Formula	Symmetry	System	Functional	Result
rhombohedral Br₆CdTi	R-3	-	BEEF-vdW	theoretical E_g^dir 1.293 eV
trigonal As₂Be₂KLi	P-3m1	keeping the KLiBe₂P₂ lattice	HSE12s	theoretical E_g^dir 2.147 eV
orthorhombic silicon monotelluride (SiTe)	Cmc2₁	-1% isotropic strain within the (010) plane	HSE06+D3(BJ)	theoretical E_g^dir 1.201 eV; E_strain 1.818 meV/atom; average in-plane normal stress (+ tensile, − compressive) -1.079 GPa
rhombohedral Ag₂Cl₆PbSr	R-3	under uniaxial strain of -0.75% in the [1-100] direction	MN12-SX	theoretical E_g^dir 4.772 eV
triclinic AgAl₂LiSe₃Te	P1	-	PBE0	theoretical E_g^dir 3.587 eV
monoclinic bismuth disulfide (BiS₂)	C2/m	-	DFT-LDA	theoretical E_g^dir 1.181 eV
trigonal Be₃Mg₃S₅Te	P3m1	-	HSE06 hybrid DFT	theoretical E_g^dir 2.684 eV; orientationally averaged effective hole mass (harmonic average) 0.376 m0
GaB2N2P	I-4m2	at 3 GPa	AM05	theoretical E_g^dir 0.851 eV
monoclinic yttrium hafnate (Y₂Hf₂O₇)	C2/m	-	DSH	theoretical E_g^dir 7.606 eV
Al7P4Sb3	R3m	on the lattice of Ga7P4Sb3	vdW-DF-cx	theoretical E_g^dir 0.509 eV
rhombohedral Cd₃MgSSe₃	R3m	-1% isotropic strain within the (0001) plane	r2SCAN meta-GGA	theoretical E_g^dir 1.381 eV
cubic AlH₆K₂Li	Fm-3m	+0.8% isotropic strain within the (001) plane	r2SCAN meta-GGA	theoretical E_g^dir 3.499 eV